Crystal, Case, Functional, Remark, Result
free-standing (001) slab of polar orthorhombic (Pca21) Hf₀.₅Zr₀.₅O₂ with 8 cation layers, "polar axis: c, cation order: alternating Hf/Zr planes, in-plane lattice: relaxed, areas: as cut, adsorbates: none, face labels: by as-cut polarization", r2SCAN+rVV10, "this method missed its lab check; the film left that phase as it relaxed, and what it became depends on the search", relative change in interlayer spacing from the bulk value for cation layers 7 and 8 (layer 1 at the positive face of the polarisation) -3.9 %
"t-ZrO₂ (112) slab in vacuum (P42/nmc, 8 cation layers)", "hkl in the 3.6 × 3.6 × 5.2 Å cell setting, 1 HCl/37 Å² adsorbed on each face", r2SCAN+rVV10, not checked against measurements; it may have no barrier to the lower form; sensitive to the arrangement of H; only metastable, interlayer relaxation between cation layers 7 and 8 relative to the bulk (numbered from the surface with the higher vacuum level) -7.3 %
free-standing (001) slab of polar orthorhombic (Pca21) HfO₂ with 12 cation layers, "Ps along c, 1 × (OH⁻ on the + face, H⁺ on the − face) adsorbed per cell of area 26 Å²", r2SCAN+rVV10, not checked against measurements, relative change in interlayer spacing from the bulk value for cation layers 7 and 8 (layer 1 at the positive face of the polarisation) -0.3 %; relative change in interlayer spacing from the bulk value for cation layers 8 and 9 (layer 1 at the positive face of the polarisation) -0.2 %; relative change in interlayer spacing from the bulk value for cation layers 9 and 10 (layer 1 at the positive face of the polarisation) -0.3 %; relative change in interlayer spacing from the bulk value for cation layers 10 and 11 (layer 1 at the positive face of the polarisation) 0.4 %; relative change in interlayer spacing from the bulk value for cation layers 11 and 12 (layer 1 at the positive face of the polarisation) -1.3 %